Relaxed structures from a DFT study of SiHMe3 adsorbed on hydroxylated rutile SnO2(110), with 4.7 terminal OH and 4.7 bridging OH per nm²

They can include metastable forms and reference structures, such as a clean host or a free molecule. Learned potentials proposed many of the starting structures, and made any amorphous part.

A slab (C3H34O108SiSn48), relaxed in r2SCAN+rVV10 with the first 90 atoms held:
194
Lattice="11.7086 0 0 4.0184 10.9974 0 0 0 36" pbc="T T F"
H 0.828 0.143 5.003
H 3.453 1.976 5.006
H 6.062 3.806 5
H 8.692 5.643 5.003
H 11.317 7.475 5.007
H 13.927 9.304 5.001
O 2.922 1.295 5.444
O 5.537 3.125 5.444
O 8.164 4.962 5.444
O 10.786 6.794 5.445
O 13.402 8.622 5.445
O 4.319 10.459 5.444
H 6.565 1.755 5.693
H 9.187 3.588 5.692
H 11.807 5.422 5.694
H 2.718 7.256 5.695
H 5.341 9.089 5.694
H 7.963 10.921 5.693
O 7.095 1.01 6.107
O 9.716 2.843 6.107
O 12.337 4.676 6.109
O 3.249 6.51 6.108
O 5.871 8.343 6.108
O 8.492 10.176 6.108
O 9.669 0.12 7.24
O 12.29 1.953 7.241
O 3.202 3.786 7.242
O 5.824 5.619 7.24
O 8.445 7.452 7.241
O 11.066 9.284 7.242
Sn 2.659 1.777 7.392
Sn 5.279 3.61 7.392
Sn 7.901 5.443 7.391
Sn 10.522 7.275 7.392
Sn 13.143 9.109 7.392
Sn 4.056 10.942 7.392
Sn 8.5 1.793 7.465
Sn 11.122 3.626 7.466
Sn 2.034 5.459 7.466
Sn 4.655 7.292 7.465
Sn 7.277 9.125 7.465
Sn 9.898 10.958 7.466
O 4.719 1.633 7.638
O 7.339 3.466 7.635
O 9.961 5.299 7.638
O 12.582 7.132 7.638
O 3.494 8.965 7.635
O 6.116 10.798 7.637
O 7.262 0.776 8.745
O 9.883 2.609 8.745
O 12.504 4.442 8.746
O 3.417 6.274 8.745
O 6.038 8.107 8.745
O 8.659 9.94 8.746
O 11.658 0.071 9.449
O 2.571 1.904 9.449
O 5.192 3.738 9.449
O 7.813 5.571 9.449
O 10.434 7.403 9.45
O 13.056 9.236 9.45
Sn 1.314 0.911 10.747
O 5.114 1.058 10.712
Sn 3.936 2.744 10.747
O 7.735 2.891 10.712
Sn 6.556 4.577 10.747
O 10.356 4.724 10.713
Sn 9.178 6.41 10.747
O 12.977 6.557 10.713
Sn 11.799 8.243 10.747
O 3.89 8.39 10.713
Sn 14.42 10.076 10.748
O 6.511 10.223 10.714
Sn 7.173 0.904 10.802
Sn 9.794 2.737 10.802
Sn 12.415 4.57 10.802
Sn 3.328 6.403 10.802
Sn 5.949 8.236 10.802
Sn 8.57 10.069 10.803
O 9.226 0.759 10.857
O 11.847 2.592 10.857
O 2.76 4.425 10.857
O 5.381 6.258 10.858
O 8.002 8.091 10.858
O 10.623 9.924 10.857
O 2.657 1.782 12.054
O 5.278 3.615 12.054
O 7.899 5.448 12.054
O 10.52 7.28 12.055
O 13.141 9.114 12.055
O 4.054 10.947 12.054
O 7.123 0.977 12.848
O 9.743 2.809 12.848
O 12.366 4.642 12.848
O 3.278 6.474 12.848
O 5.899 8.308 12.848
O 8.52 10.141 12.848
O 9.642 0.165 14.044
O 12.262 1.997 14.043
O 3.175 3.831 14.044
O 5.797 5.663 14.043
O 8.418 7.497 14.044
O 11.039 9.329 14.045
Sn 11.694 0.019 14.101
Sn 2.607 1.852 14.099
Sn 5.229 3.686 14.098
Sn 7.85 5.519 14.099
Sn 10.471 7.351 14.1
Sn 13.092 9.184 14.101
Sn 5.845 0.013 14.154
O 4.666 1.699 14.191
Sn 8.466 1.846 14.156
O 7.288 3.532 14.19
Sn 11.087 3.678 14.153
O 9.909 5.364 14.191
Sn 13.709 5.512 14.156
O 12.53 7.197 14.19
Sn 4.621 7.344 14.154
O 3.443 9.03 14.191
Sn 7.242 9.177 14.156
O 6.063 10.863 14.19
O 7.211 0.849 15.452
O 9.833 2.684 15.453
O 12.454 4.513 15.451
O 3.367 6.35 15.454
O 5.986 8.18 15.453
O 8.608 10.016 15.452
O 11.606 0.145 16.158
O 2.517 1.98 16.154
O 5.14 3.815 16.154
O 7.762 5.646 16.155
O 10.383 7.477 16.156
O 13.007 9.309 16.157
O 5.064 1.12 17.265
O 7.684 2.952 17.258
O 10.306 4.785 17.268
O 12.923 6.617 17.253
O 3.843 8.452 17.279
O 6.459 10.285 17.254
Sn 1.281 0.959 17.437
Sn 3.903 2.791 17.429
Sn 6.526 4.625 17.431
Sn 9.146 6.458 17.436
Sn 11.766 8.292 17.435
Sn 14.387 10.124 17.441
Sn 7.124 0.975 17.509
Sn 9.743 2.808 17.512
Sn 12.365 4.641 17.507
Sn 3.275 6.477 17.511
Sn 5.902 8.309 17.511
Sn 8.52 10.141 17.509
O 9.201 0.8 17.66
O 11.821 2.634 17.667
O 2.735 4.465 17.662
O 5.354 6.3 17.675
O 7.978 8.131 17.655
O 10.596 9.965 17.662
O 2.69 1.741 18.791
O 5.305 3.581 18.788
O 7.93 5.406 18.792
O 10.55 7.242 18.795
O 13.171 9.07 18.794
O 4.085 10.908 18.798
H 3.223 0.993 19.202
H 5.833 2.846 19.221
H 8.46 4.657 19.204
H 11.081 6.497 19.207
H 13.7 8.317 19.203
H 4.614 10.166 19.216
O 6.88 1.47 19.453
O 9.467 3.288 19.459
O 12.118 5.136 19.455
O 2.976 6.946 19.456
O 5.686 8.822 19.458
O 8.242 10.618 19.456
H 6.367 0.796 19.92
H 8.914 2.617 19.885
H 11.622 4.446 19.919
H 2.424 6.266 19.871
H 7.678 9.947 19.869
H 5.279 8.109 19.97
H 5.517 5.967 20.361
H 3.11 4.055 20.474
C 5.584 5.96 21.451
H 5.83 3.227 21.61
C 3.196 4.035 21.562
H 6.623 6.148 21.73
H 4.971 6.78 21.836
H 2.82 3.068 21.902
H 2.532 4.805 21.966
Si 4.957 4.329 22.121
C 5.047 4.325 23.99
H 6.071 4.473 24.338
H 4.689 3.38 24.404
H 4.433 5.125 24.41

A slab (C3H34O108SiSn48), relaxed in r2SCAN+rVV10 with the first 90 atoms held:
194
Lattice="11.7086 0 0 4.0184 10.9974 0 0 0 36" pbc="T T F"
H 0.828 0.143 5.003
H 3.453 1.976 5.006
H 6.062 3.806 5
H 8.692 5.643 5.003
H 11.317 7.475 5.007
H 13.927 9.304 5.001
O 2.922 1.295 5.444
O 5.537 3.125 5.444
O 8.164 4.962 5.444
O 10.786 6.794 5.445
O 13.402 8.622 5.445
O 4.319 10.459 5.444
H 6.565 1.755 5.693
H 9.187 3.588 5.692
H 11.807 5.422 5.694
H 2.718 7.256 5.695
H 5.341 9.089 5.694
H 7.963 10.921 5.693
O 7.095 1.01 6.107
O 9.716 2.843 6.107
O 12.337 4.676 6.109
O 3.249 6.51 6.108
O 5.871 8.343 6.108
O 8.492 10.176 6.108
O 9.669 0.12 7.24
O 12.29 1.953 7.241
O 3.202 3.786 7.242
O 5.824 5.619 7.24
O 8.445 7.452 7.241
O 11.066 9.284 7.242
Sn 2.659 1.777 7.392
Sn 5.279 3.61 7.392
Sn 7.901 5.443 7.391
Sn 10.522 7.275 7.392
Sn 13.143 9.109 7.392
Sn 4.056 10.942 7.392
Sn 8.5 1.793 7.465
Sn 11.122 3.626 7.466
Sn 2.034 5.459 7.466
Sn 4.655 7.292 7.465
Sn 7.277 9.125 7.465
Sn 9.898 10.958 7.466
O 4.719 1.633 7.638
O 7.339 3.466 7.635
O 9.961 5.299 7.638
O 12.582 7.132 7.638
O 3.494 8.965 7.635
O 6.116 10.798 7.637
O 7.262 0.776 8.745
O 9.883 2.609 8.745
O 12.504 4.442 8.746
O 3.417 6.274 8.745
O 6.038 8.107 8.745
O 8.659 9.94 8.746
O 11.658 0.071 9.449
O 2.571 1.904 9.449
O 5.192 3.738 9.449
O 7.813 5.571 9.449
O 10.434 7.403 9.45
O 13.056 9.236 9.45
Sn 1.314 0.911 10.747
O 5.114 1.058 10.712
Sn 3.936 2.744 10.747
O 7.735 2.891 10.712
Sn 6.556 4.577 10.747
O 10.356 4.724 10.713
Sn 9.178 6.41 10.747
O 12.977 6.557 10.713
Sn 11.799 8.243 10.747
O 3.89 8.39 10.713
Sn 14.42 10.076 10.748
O 6.511 10.223 10.714
Sn 7.173 0.904 10.802
Sn 9.794 2.737 10.802
Sn 12.415 4.57 10.802
Sn 3.328 6.403 10.802
Sn 5.949 8.236 10.802
Sn 8.57 10.069 10.803
O 9.226 0.759 10.857
O 11.847 2.592 10.857
O 2.76 4.425 10.857
O 5.381 6.258 10.858
O 8.002 8.091 10.858
O 10.623 9.924 10.857
O 2.657 1.782 12.054
O 5.278 3.615 12.054
O 7.899 5.448 12.054
O 10.52 7.28 12.055
O 13.141 9.114 12.055
O 4.054 10.947 12.054
O 7.123 0.977 12.847
O 9.744 2.81 12.848
O 12.366 4.642 12.848
O 3.278 6.474 12.849
O 5.899 8.308 12.848
O 8.519 10.141 12.848
O 9.642 0.165 14.043
O 12.262 1.997 14.043
O 3.176 3.832 14.044
O 5.797 5.663 14.043
O 8.417 7.497 14.044
O 11.04 9.33 14.044
Sn 11.694 0.019 14.101
Sn 2.607 1.853 14.098
Sn 5.229 3.686 14.099
Sn 7.85 5.519 14.099
Sn 10.471 7.352 14.1
Sn 13.092 9.185 14.101
Sn 5.845 0.013 14.152
O 4.666 1.7 14.191
Sn 8.467 1.847 14.154
O 7.288 3.532 14.191
Sn 11.087 3.679 14.154
O 9.909 5.365 14.191
Sn 13.708 5.513 14.157
O 12.53 7.198 14.19
Sn 4.621 7.344 14.154
O 3.443 9.03 14.191
Sn 7.241 9.177 14.156
O 6.063 10.863 14.189
O 7.212 0.85 15.45
O 8.61 10.016 15.45
O 9.831 2.684 15.453
O 12.453 4.513 15.451
O 3.368 6.352 15.456
O 5.985 8.179 15.454
O 11.603 0.145 16.159
O 2.516 1.982 16.153
O 5.14 3.817 16.155
O 7.761 5.645 16.157
O 10.383 7.478 16.156
O 13.008 9.311 16.158
O 12.922 6.617 17.249
O 6.46 10.289 17.245
O 5.064 1.123 17.26
O 7.683 2.953 17.265
O 10.305 4.786 17.268
O 3.845 8.454 17.285
Sn 1.281 0.961 17.435
Sn 3.901 2.793 17.429
Sn 6.524 4.628 17.433
Sn 9.146 6.46 17.436
Sn 11.766 8.292 17.435
Sn 14.387 10.125 17.443
Sn 7.124 0.974 17.505
Sn 9.743 2.81 17.512
Sn 12.366 4.643 17.507
Sn 3.275 6.478 17.515
Sn 5.903 8.312 17.512
Sn 8.519 10.143 17.506
O 9.199 0.801 17.664
O 11.821 2.635 17.663
O 2.735 4.466 17.661
O 5.355 6.303 17.682
O 7.98 8.132 17.651
O 10.596 9.966 17.66
O 2.69 1.743 18.79
O 5.31 3.573 18.791
O 7.927 5.41 18.796
O 10.55 7.242 18.794
O 13.17 9.071 18.795
O 4.085 10.912 18.797
H 3.223 0.995 19.2
H 5.838 2.817 19.192
H 8.458 4.663 19.21
H 11.08 6.497 19.208
H 13.697 8.315 19.205
H 4.617 10.173 19.219
O 6.858 1.461 19.451
O 9.479 3.294 19.46
O 12.117 5.133 19.456
O 2.962 6.94 19.456
O 5.71 8.853 19.451
O 8.242 10.62 19.453
H 6.339 0.78 19.904
H 8.956 2.612 19.905
H 11.615 4.444 19.913
H 2.412 6.254 19.866
H 7.666 9.954 19.858
H 5.359 8.137 20
H 5.653 6.107 20.537
H 3.459 3.986 20.635
H 6.598 3.268 21.288
C 5.492 6.318 21.598
C 3.365 4.121 21.716
H 4.705 7.071 21.685
H 2.551 4.829 21.895
H 6.418 6.724 22.012
H 3.064 3.162 22.146
C 6.331 3.467 22.328
Si 4.966 4.74 22.458
H 6.041 2.516 22.78
H 7.232 3.816 22.838
H 4.74 5.034 23.903

A slab (C3H34O108SiSn48), relaxed in r2SCAN+rVV10 with the first 90 atoms held:
194
Lattice="11.7086 0 0 4.0184 10.9974 0 0 0 36" pbc="T T F"
H 0.828 0.143 5.003
H 3.453 1.976 5.006
H 6.062 3.806 5
H 8.692 5.643 5.003
H 11.317 7.475 5.007
H 13.927 9.304 5.001
O 2.922 1.295 5.444
O 5.537 3.125 5.444
O 8.164 4.962 5.444
O 10.786 6.794 5.445
O 13.402 8.622 5.445
O 4.319 10.459 5.444
H 6.565 1.755 5.693
H 9.187 3.588 5.692
H 11.807 5.422 5.694
H 2.718 7.256 5.695
H 5.341 9.089 5.694
H 7.963 10.921 5.693
O 7.095 1.01 6.107
O 9.716 2.843 6.107
O 12.337 4.676 6.109
O 3.249 6.51 6.108
O 5.871 8.343 6.108
O 8.492 10.176 6.108
O 9.669 0.12 7.24
O 12.29 1.953 7.241
O 3.202 3.786 7.242
O 5.824 5.619 7.24
O 8.445 7.452 7.241
O 11.066 9.284 7.242
Sn 2.659 1.777 7.392
Sn 5.279 3.61 7.392
Sn 7.901 5.443 7.391
Sn 10.522 7.275 7.392
Sn 13.143 9.109 7.392
Sn 4.056 10.942 7.392
Sn 8.5 1.793 7.465
Sn 11.122 3.626 7.466
Sn 2.034 5.459 7.466
Sn 4.655 7.292 7.465
Sn 7.277 9.125 7.465
Sn 9.898 10.958 7.466
O 4.719 1.633 7.638
O 7.339 3.466 7.635
O 9.961 5.299 7.638
O 12.582 7.132 7.638
O 3.494 8.965 7.635
O 6.116 10.798 7.637
O 7.262 0.776 8.745
O 9.883 2.609 8.745
O 12.504 4.442 8.746
O 3.417 6.274 8.745
O 6.038 8.107 8.745
O 8.659 9.94 8.746
O 11.658 0.071 9.449
O 2.571 1.904 9.449
O 5.192 3.738 9.449
O 7.813 5.571 9.449
O 10.434 7.403 9.45
O 13.056 9.236 9.45
Sn 1.314 0.911 10.747
O 5.114 1.058 10.712
Sn 3.936 2.744 10.747
O 7.735 2.891 10.712
Sn 6.556 4.577 10.747
O 10.356 4.724 10.713
Sn 9.178 6.41 10.747
O 12.977 6.557 10.713
Sn 11.799 8.243 10.747
O 3.89 8.39 10.713
Sn 14.42 10.076 10.748
O 6.511 10.223 10.714
Sn 7.173 0.904 10.802
Sn 9.794 2.737 10.802
Sn 12.415 4.57 10.802
Sn 3.328 6.403 10.802
Sn 5.949 8.236 10.802
Sn 8.57 10.069 10.803
O 9.226 0.759 10.857
O 11.847 2.592 10.857
O 2.76 4.425 10.857
O 5.381 6.258 10.858
O 8.002 8.091 10.858
O 10.623 9.924 10.857
O 2.657 1.782 12.054
O 5.278 3.615 12.054
O 7.899 5.448 12.054
O 10.52 7.28 12.055
O 13.141 9.114 12.055
O 4.054 10.947 12.054
O 7.123 0.977 12.848
O 9.744 2.809 12.848
O 12.365 4.642 12.848
O 3.278 6.475 12.848
O 5.899 8.308 12.848
O 8.52 10.141 12.848
O 9.642 0.165 14.044
O 12.262 1.997 14.044
O 3.176 3.832 14.045
O 5.797 5.664 14.043
O 8.417 7.497 14.045
O 11.04 9.33 14.045
Sn 11.695 0.02 14.101
Sn 2.607 1.853 14.099
Sn 5.229 3.686 14.1
Sn 7.85 5.519 14.1
Sn 10.471 7.352 14.099
Sn 13.093 9.185 14.101
Sn 5.845 0.014 14.154
O 4.667 1.7 14.19
Sn 8.467 1.846 14.155
O 7.288 3.532 14.19
Sn 11.086 3.679 14.155
O 9.909 5.365 14.191
Sn 13.709 5.513 14.155
O 12.53 7.198 14.189
Sn 4.622 7.345 14.154
O 3.443 9.03 14.191
Sn 7.242 9.178 14.156
O 6.064 10.864 14.189
O 12.454 4.514 15.45
O 8.608 10.015 15.45
O 7.211 0.852 15.452
O 9.831 2.685 15.454
O 3.367 6.352 15.454
O 5.985 8.181 15.454
O 11.606 0.144 16.158
O 2.518 1.98 16.154
O 5.143 3.816 16.157
O 7.76 5.644 16.156
O 10.384 7.479 16.154
O 13.008 9.311 16.157
O 5.062 1.121 17.258
O 7.684 2.954 17.275
O 10.307 4.787 17.262
O 12.923 6.618 17.254
O 3.843 8.453 17.283
O 6.46 10.287 17.255
Sn 1.282 0.961 17.436
Sn 3.903 2.793 17.43
Sn 6.526 4.628 17.44
Sn 9.147 6.46 17.432
Sn 11.767 8.293 17.434
Sn 14.387 10.126 17.442
Sn 7.123 0.975 17.509
Sn 9.745 2.81 17.514
Sn 12.366 4.641 17.505
Sn 3.275 6.477 17.511
Sn 5.902 8.31 17.512
Sn 8.52 10.142 17.506
O 9.2 0.802 17.664
O 11.823 2.634 17.66
O 2.735 4.466 17.659
O 5.354 6.302 17.678
O 7.979 8.133 17.654
O 10.596 9.964 17.657
O 2.691 1.745 18.794
O 5.308 3.575 18.793
O 7.931 5.42 18.793
O 10.552 7.242 18.793
O 13.171 9.072 18.795
O 4.085 10.912 18.797
H 3.223 0.998 19.203
H 5.841 2.831 19.21
H 8.455 4.678 19.219
H 11.082 6.496 19.204
H 13.699 8.32 19.205
H 4.616 10.17 19.216
O 6.847 1.44 19.455
O 9.502 3.305 19.459
O 12.111 5.125 19.456
O 2.974 6.934 19.457
O 5.688 8.834 19.457
O 8.251 10.621 19.455
H 6.305 0.762 19.884
H 8.958 2.648 19.916
H 11.578 4.445 19.895
H 2.406 6.261 19.861
H 7.684 9.953 19.87
H 5.282 8.125 19.976
H 5.255 5.987 20.473
H 7.178 3.74 21.103
H 4.147 3.278 21.207
H 6.683 6.666 21.275
C 5.782 6.067 21.427
Si 6.215 4.362 22.059
H 5.129 6.593 22.129
C 4.687 3.287 22.157
H 4.939 2.255 22.412
H 4.001 3.658 22.923
C 7.046 4.471 23.73
H 7.952 5.079 23.683
H 7.327 3.483 24.101
H 6.38 4.926 24.468

A slab (C3H34O108SiSn48), relaxed in r2SCAN+rVV10 with the first 90 atoms held:
194
Lattice="11.7086 0 0 4.0184 10.9974 0 0 0 36" pbc="T T F"
H 0.828 0.143 5.003
H 3.453 1.976 5.006
H 6.062 3.806 5
H 8.692 5.643 5.003
H 11.317 7.475 5.007
H 13.927 9.304 5.001
O 2.922 1.295 5.444
O 5.537 3.125 5.444
O 8.164 4.962 5.444
O 10.786 6.794 5.445
O 13.402 8.622 5.445
O 4.319 10.459 5.444
H 6.565 1.755 5.693
H 9.187 3.588 5.692
H 11.807 5.422 5.694
H 2.718 7.256 5.695
H 5.341 9.089 5.694
H 7.963 10.921 5.693
O 7.095 1.01 6.107
O 9.716 2.843 6.107
O 12.337 4.676 6.109
O 3.249 6.51 6.108
O 5.871 8.343 6.108
O 8.492 10.176 6.108
O 9.669 0.12 7.24
O 12.29 1.953 7.241
O 3.202 3.786 7.242
O 5.824 5.619 7.24
O 8.445 7.452 7.241
O 11.066 9.284 7.242
Sn 2.659 1.777 7.392
Sn 5.279 3.61 7.392
Sn 7.901 5.443 7.391
Sn 10.522 7.275 7.392
Sn 13.143 9.109 7.392
Sn 4.056 10.942 7.392
Sn 8.5 1.793 7.465
Sn 11.122 3.626 7.466
Sn 2.034 5.459 7.466
Sn 4.655 7.292 7.465
Sn 7.277 9.125 7.465
Sn 9.898 10.958 7.466
O 4.719 1.633 7.638
O 7.339 3.466 7.635
O 9.961 5.299 7.638
O 12.582 7.132 7.638
O 3.494 8.965 7.635
O 6.116 10.798 7.637
O 7.262 0.776 8.745
O 9.883 2.609 8.745
O 12.504 4.442 8.746
O 3.417 6.274 8.745
O 6.038 8.107 8.745
O 8.659 9.94 8.746
O 11.658 0.071 9.449
O 2.571 1.904 9.449
O 5.192 3.738 9.449
O 7.813 5.571 9.449
O 10.434 7.403 9.45
O 13.056 9.236 9.45
Sn 1.314 0.911 10.747
O 5.114 1.058 10.712
Sn 3.936 2.744 10.747
O 7.735 2.891 10.712
Sn 6.556 4.577 10.747
O 10.356 4.724 10.713
Sn 9.178 6.41 10.747
O 12.977 6.557 10.713
Sn 11.799 8.243 10.747
O 3.89 8.39 10.713
Sn 14.42 10.076 10.748
O 6.511 10.223 10.714
Sn 7.173 0.904 10.802
Sn 9.794 2.737 10.802
Sn 12.415 4.57 10.802
Sn 3.328 6.403 10.802
Sn 5.949 8.236 10.802
Sn 8.57 10.069 10.803
O 9.226 0.759 10.857
O 11.847 2.592 10.857
O 2.76 4.425 10.857
O 5.381 6.258 10.858
O 8.002 8.091 10.858
O 10.623 9.924 10.857
O 2.657 1.782 12.054
O 5.278 3.615 12.054
O 7.899 5.448 12.054
O 10.52 7.28 12.055
O 13.141 9.114 12.055
O 4.054 10.947 12.054
O 7.123 0.977 12.848
O 9.744 2.809 12.848
O 12.366 4.642 12.848
O 3.278 6.475 12.848
O 5.899 8.307 12.848
O 8.52 10.141 12.848
O 9.643 0.165 14.044
O 12.262 1.997 14.044
O 3.176 3.831 14.046
O 5.797 5.663 14.044
O 8.418 7.496 14.045
O 11.04 9.33 14.045
Sn 11.695 0.019 14.102
Sn 2.607 1.853 14.099
Sn 5.229 3.686 14.1
Sn 7.85 5.518 14.1
Sn 10.471 7.352 14.099
Sn 13.093 9.184 14.101
Sn 5.845 0.013 14.154
O 4.667 1.699 14.191
Sn 8.467 1.846 14.154
O 7.288 3.531 14.19
Sn 11.087 3.679 14.154
O 9.909 5.364 14.191
Sn 13.709 5.513 14.156
O 12.53 7.198 14.189
Sn 4.622 7.344 14.156
O 3.443 9.03 14.191
Sn 7.242 9.177 14.155
O 6.064 10.864 14.19
O 8.609 10.016 15.45
O 7.212 0.851 15.452
O 9.831 2.684 15.454
O 12.455 4.512 15.45
O 3.365 6.353 15.454
O 5.985 8.184 15.453
O 11.605 0.145 16.16
O 2.517 1.979 16.155
O 5.145 3.812 16.157
O 7.763 5.641 16.157
O 10.385 7.478 16.154
O 13.008 9.311 16.157
O 5.064 1.12 17.261
O 7.685 2.953 17.275
O 10.309 4.785 17.266
O 12.923 6.617 17.25
O 3.844 8.454 17.282
O 6.461 10.286 17.257
Sn 1.282 0.959 17.438
Sn 3.902 2.792 17.428
Sn 6.524 4.629 17.441
Sn 9.148 6.458 17.432
Sn 11.768 8.292 17.434
Sn 14.387 10.124 17.443
Sn 7.124 0.975 17.508
Sn 9.746 2.809 17.512
Sn 12.368 4.641 17.506
Sn 3.276 6.478 17.513
Sn 5.904 8.308 17.512
Sn 8.521 10.14 17.506
O 9.2 0.801 17.669
O 11.823 2.633 17.664
O 2.737 4.466 17.661
O 5.353 6.301 17.653
O 7.981 8.131 17.651
O 10.598 9.965 17.66
O 2.691 1.743 18.794
O 5.31 3.565 18.793
O 7.937 5.41 18.792
O 10.552 7.241 18.793
O 13.17 9.071 18.794
O 4.086 10.907 18.8
H 3.224 0.994 19.201
H 5.841 2.808 19.189
H 8.466 4.663 19.207
H 11.084 6.496 19.205
H 13.697 8.314 19.201
H 4.612 10.165 19.22
O 6.849 1.451 19.458
O 9.496 3.301 19.461
O 12.119 5.129 19.457
O 2.956 6.948 19.454
O 5.694 8.817 19.459
O 8.252 10.62 19.454
H 6.314 0.769 19.891
H 8.976 2.625 19.917
H 11.602 4.445 19.905
H 2.396 6.264 19.854
H 7.689 9.949 19.869
H 5.321 8.081 19.966
H 5.6 6.123 20.389
H 3.619 3.994 20.918
H 6.822 3.422 21.197
Si 5.465 5.458 21.715
C 3.809 4.593 21.81
H 7.841 4.74 21.786
C 6.876 4.243 21.916
H 2.995 5.316 21.911
H 3.765 3.929 22.677
H 6.863 3.801 22.916
H 4.804 7.542 22.898
C 5.585 6.788 23.027
H 6.55 7.299 22.985
H 5.475 6.368 24.029

A slab (C3H34O108SiSn48), relaxed in r2SCAN+rVV10 with the first 90 atoms held:
194
Lattice="11.7086 0 0 4.0184 10.9974 0 0 0 36" pbc="T T F"
H 0.828 0.143 5.003
H 3.453 1.976 5.006
H 6.062 3.806 5
H 8.692 5.643 5.003
H 11.317 7.475 5.007
H 13.927 9.304 5.001
O 2.922 1.295 5.444
O 5.537 3.125 5.444
O 8.164 4.962 5.444
O 10.786 6.794 5.445
O 13.402 8.622 5.445
O 4.319 10.459 5.444
H 6.565 1.755 5.693
H 9.187 3.588 5.692
H 11.807 5.422 5.694
H 2.718 7.256 5.695
H 5.341 9.089 5.694
H 7.963 10.921 5.693
O 7.095 1.01 6.107
O 9.716 2.843 6.107
O 12.337 4.676 6.109
O 3.249 6.51 6.108
O 5.871 8.343 6.108
O 8.492 10.176 6.108
O 9.669 0.12 7.24
O 12.29 1.953 7.241
O 3.202 3.786 7.242
O 5.824 5.619 7.24
O 8.445 7.452 7.241
O 11.066 9.284 7.242
Sn 2.659 1.777 7.392
Sn 5.279 3.61 7.392
Sn 7.901 5.443 7.391
Sn 10.522 7.275 7.392
Sn 13.143 9.109 7.392
Sn 4.056 10.942 7.392
Sn 8.5 1.793 7.465
Sn 11.122 3.626 7.466
Sn 2.034 5.459 7.466
Sn 4.655 7.292 7.465
Sn 7.277 9.125 7.465
Sn 9.898 10.958 7.466
O 4.719 1.633 7.638
O 7.339 3.466 7.635
O 9.961 5.299 7.638
O 12.582 7.132 7.638
O 3.494 8.965 7.635
O 6.116 10.798 7.637
O 7.262 0.776 8.745
O 9.883 2.609 8.745
O 12.504 4.442 8.746
O 3.417 6.274 8.745
O 6.038 8.107 8.745
O 8.659 9.94 8.746
O 11.658 0.071 9.449
O 2.571 1.904 9.449
O 5.192 3.738 9.449
O 7.813 5.571 9.449
O 10.434 7.403 9.45
O 13.056 9.236 9.45
Sn 1.314 0.911 10.747
O 5.114 1.058 10.712
Sn 3.936 2.744 10.747
O 7.735 2.891 10.712
Sn 6.556 4.577 10.747
O 10.356 4.724 10.713
Sn 9.178 6.41 10.747
O 12.977 6.557 10.713
Sn 11.799 8.243 10.747
O 3.89 8.39 10.713
Sn 14.42 10.076 10.748
O 6.511 10.223 10.714
Sn 7.173 0.904 10.802
Sn 9.794 2.737 10.802
Sn 12.415 4.57 10.802
Sn 3.328 6.403 10.802
Sn 5.949 8.236 10.802
Sn 8.57 10.069 10.803
O 9.226 0.759 10.857
O 11.847 2.592 10.857
O 2.76 4.425 10.857
O 5.381 6.258 10.858
O 8.002 8.091 10.858
O 10.623 9.924 10.857
O 2.657 1.782 12.054
O 5.278 3.615 12.054
O 7.899 5.448 12.054
O 10.52 7.28 12.055
O 13.141 9.114 12.055
O 4.054 10.947 12.054
O 7.132 0.978 12.843
O 8.507 10.125 12.849
O 9.765 2.814 12.86
O 12.37 4.632 12.867
O 3.281 6.466 12.862
O 5.9 8.297 12.862
Sn 5.839 0.005 14.093
Sn 11.697 0.011 14.101
O 9.64 0.167 14.083
Sn 2.612 1.847 14.101
Sn 8.483 1.855 14.122
O 12.264 1.992 14.118
Sn 5.234 3.678 14.105
O 3.184 3.824 14.11
Sn 7.853 5.512 14.101
O 5.799 5.656 14.108
Sn 10.478 7.344 14.1
O 8.42 7.498 14.107
Sn 13.095 9.181 14.1
O 11.037 9.33 14.08
O 4.673 1.69 14.218
O 7.291 3.523 14.223
Sn 11.091 3.678 14.183
O 9.911 5.362 14.23
Sn 13.712 5.509 14.166
O 12.534 7.199 14.235
Sn 4.619 7.338 14.162
O 3.441 9.026 14.231
Sn 7.236 9.172 14.158
O 6.066 10.859 14.228
O 7.178 0.872 15.425
O 9.784 2.69 15.509
O 12.457 4.516 15.485
O 3.372 6.351 15.49
O 5.981 8.2 15.484
O 8.609 10.071 15.475
O 11.61 0.119 16.193
O 2.587 1.913 16.205
O 5.196 3.725 16.221
O 7.783 5.588 16.194
O 10.39 7.484 16.194
O 12.988 9.346 16.194
O 10.308 4.777 17.318
O 12.94 6.607 17.3
Sn 7.166 0.903 17.397
Sn 1.272 0.959 17.448
Sn 9.158 6.442 17.448
O 3.861 8.446 17.366
O 6.492 10.293 17.399
Sn 3.896 2.797 17.489
Sn 6.529 4.632 17.482
Sn 12.375 4.633 17.528
Sn 3.29 6.46 17.541
Sn 5.911 8.291 17.52
Sn 11.793 8.265 17.451
Sn 8.532 10.104 17.499
Sn 14.399 10.105 17.476
Sn 9.758 2.803 17.569
O 7.644 2.89 17.573
O 5.113 1.102 17.684
O 11.832 2.627 17.679
O 2.734 4.458 17.698
O 5.369 6.3 17.715
O 7.993 8.114 17.679
O 9.195 0.782 17.794
O 10.595 9.942 17.803
O 2.621 1.802 18.875
O 5.211 3.718 18.896
O 7.94 5.426 18.859
O 10.585 7.212 18.874
O 13.188 9.036 18.85
O 4.084 10.921 18.856
H 11.134 6.425 19.231
H 13.729 8.271 19.23
H 8.467 4.707 19.296
H 4.607 10.195 19.28
H 3.083 1.123 19.394
H 5.655 3.102 19.491
O 9.644 3.322 19.545
O 12.08 5.126 19.49
O 2.988 6.918 19.505
O 5.777 8.8 19.517
O 8.056 10.184 19.661
H 7.231 9.619 19.765
H 11.485 4.458 19.87
H 2.428 6.234 19.9
H 5.39 8.089 20.044
H 9.393 2.571 20.095
H 8.269 0.046 20.204
H 10.247 8.293 20.224
H 8.782 9.723 20.2
H 6.725 0.844 20.606
O 9.933 8.944 20.891
C 7.584 0.299 21.016
H 12.973 8.313 21.434
H 8.101 0.969 21.71
Si 11.007 9.747 21.885
C 12.42 8.624 22.322
H 12.061 7.726 22.831
H 13.126 9.126 22.988
H 9.14 10.837 23.082
C 9.999 10.226 23.372
H 9.618 9.343 23.889
H 10.59 10.805 24.085
